Computed values

N_O in amorphous In-Ga oxide (In:Ga = 1:1), at an O site originally bonded to Ga at 1.83 Å, In at 2.11 Å, In at 2.16 Å by r²SCAN (remark: a learned potential made the glass; not checked against measurements, and a related check on crystals missed; a single hole may be bound too weakly; one site in one model) => effective correlation energy U 0.35 eV
near-interface Ge dangling bond backed by three Ge, GeO2 on Ge(001), model 2, 0.0 Å into the Ge from interface 2 by HISS (remark: one site in one model; the same calculation in HSE06 failed its lab check on Si and SiC) => effective correlation energy U (charge 0) 0.56 eV
SiO2 layer on Si(001) (model no. 4), Si dangling bond (backed by three Si, a model of the Pb1 centre) near the interface, 0.8 Å into the Si from interface 2 by r²SCAN (remark: one site in one model; the same calculation in HSE06 failed its lab check) => effective correlation energy U (charge 0) 1.08 eV
O_i in a-InGaZnO4, at a site where it rests at charge 0 as a peroxide ion, with O bonded to Ga at 1.91 Å, In at 2.63 Å, and O bonded to In at 2.17 Å, In at 2.24 Å by r²SCAN (remark: a learned potential made the glass; not checked against measurements, and a related check on crystals missed; a single hole may be bound too weakly; one site in one model; includes a lasting rearrangement of the glass; a lower form of another sort isn't counted) => effective correlation energy U -0.87 eV
O_i in a-Ga-Zn-O (Ga:Zn = 1:5), at a site where it rests at charge 0 as a peroxide ion, with O bonded to Zn at 2.01 Å, Zn at 2.05 Å, Zn at 2.08 Å, and O bonded to Zn at 2.00 Å, Zn at 2.14 Å by DD-PBE0 (remark: a learned potential made the glass; not checked against measurements, and a related check on crystals missed; a single hole may be bound too weakly; one site in one model; includes a lasting rearrangement of the glass; a lower form of another sort isn't counted) => effective correlation energy U -1.39 eV
interstitial H near the interface of amorphous HfO2 on amorphous In3GaZn2O8, 0.1 Å into the amorphous HfO2 from interface 2, bonded to 1 O at charge +1, bonded to 1 Hf + 1 In at charge -1 by TASK (remark: one site in one model; its depth differs with its charge; the same calculation in HSE06 missed its lab check) => effective correlation energy U (charge 0) -4.39 eV
O interstitial near the amorphous Al2O3/amorphous InGa3Zn2O8 interface, 2.9 Å into the amorphous Al2O3 from interface 2, bonded to 2 O at charge +2, bonded to 3 Al at charge -2 by HISS (remark: one site in one model; the same calculation in HSE06 missed its lab check) => effective correlation energy U (charge +1) 1.57 eV, effective correlation energy U (charge 0) 0.79 eV, effective correlation energy U (charge -1) -0.30 eV
Ga_Hf near the a-HfO2/a-InGaZn4O7 interface, 3.8 Å into the amorphous HfO2 from interface 1, at a site bonded to 7 O by HISS (remark: one site in one model; includes a wider rearrangement of the stack; not converged with the cell's size; its depth differs with its charge; the same calculation in HSE06 missed its lab check) => effective correlation energy U (charge 0) -0.96 eV
interstitial H near the interface of pseudomorphic Si0.75Ge0.25 on Si(001), 1.3 Å into the Si0.75Ge0.25 from interface 1, bonded to 2 Si at charge +1, bonded to 1 Si at charge -1 by HSE06 (remark: one site in one model; its depth differs with its charge; this method missed its lab check) => effective correlation energy U (charge 0) -0.36 eV
interstitial O in amorphous In-Ga-Zn oxide (In:Ga:Zn = 1:1:4), at a site where it rests at charge 0 as a peroxide ion, with O bonded to Zn at 2.03 Å, Zn at 2.10 Å, Zn at 2.11 Å, and O bonded to Zn at 1.96 Å, In at 2.26 Å by DD-PBE0 (remark: a learned potential made the glass; not checked against measurements, and a related check on crystals missed; a single hole may be bound too weakly; one site in one model) => effective correlation energy U -0.84 eV
self-trapped holes (peroxide, charge state +2) in amorphous In-Zn-O (In:Zn = 1:3), on atoms within a few Å of an O site at the top of the valence band, originally bonded to Zn at 1.93 Å, Zn at 2.03 Å, In at 2.09 Å by DD-PBE0 (remark: a learned potential made the glass; not checked against measurements, and a related check on crystals missed; a single hole may be bound too weakly; one site in one model) => effective correlation energy U -0.54 eV
O2 as a molecular interstitial in an amorphous oxide with cation composition Ga:Zn = 1:2, at a site beside a void where it rests at charge 0 as a triplet O2 molecule, with O bonded to no metal, and O bonded to no metal by HISS (remark: a learned potential made the glass; not checked against measurements, and a related check on crystals missed; one site in one model) => effective correlation energy U -0.10 eV
a Si vacancy near the interface of SiO2 on Si0.75Ge0.25(001) strained to Si, 4.8 Å into the Si0.75Ge0.25 from interface 2, at a site bonded to 1 Ge + 3 Si by TASK (remark: one site in one model; a nearby site is lower; a lower state of another sort isn't counted; includes a wider rearrangement of the stack; the same calculation in HSE06 missed its lab check) => effective correlation energy U (charge -1) 0.38 eV
near-interface H interstitial at Al2O3 on GaN(0001), 1.3 Å into the GaN from interface 1, the Ga face, (0001), of GaN against Al2O3, bonded to 1 N at charge +1, bonded to 1 Ga at charge -1 by TASK (remark: one site in one model; the H stays a proton, with its electrons on the stack's own atoms; its depth differs with its charge; the same calculation in HSE06 missed its lab check) => effective correlation energy U (charge 0) -0.99 eV
self-trapped holes (peroxide, charge state +2) in amorphous In-Ga-O (In:Ga = 2:1), on atoms within a few Å of an O site at the top of the valence band, originally bonded to Ga at 1.86 Å, Ga at 1.87 Å, In at 2.15 Å by HISS (remark: a learned potential made the glass; not checked against measurements, and a related check on crystals missed; a single hole may be bound too weakly; one site in one model; includes a lasting rearrangement of the glass) => effective correlation energy U -0.99 eV
N_O in amorphous In-Zn oxide (In:Zn = 1:2), mean over sites by HSE06 (relaxed in HSE06) (remark: a learned potential made the glass; not checked against measurements, and a related check on crystals missed) => effective correlation energy U -0.22 eV